First-principles data

Crystal	System	Method	Remark	Harm. freq. [1/cm]
2×1-reconstructed (100) face of silicon with one hydrogen atom chemisorbed on every dimer atom	band of the symmetric Mo-O stretch of O bonded to Mo (one mode per cell) at the reacting site after the step Si-H* + MoO2Cl2 → Si-MoO2Cl* + HCl, 1.2 nm² cell	PBEsol	another conformer than in r2SCAN+rVV10; the product may have lower forms	994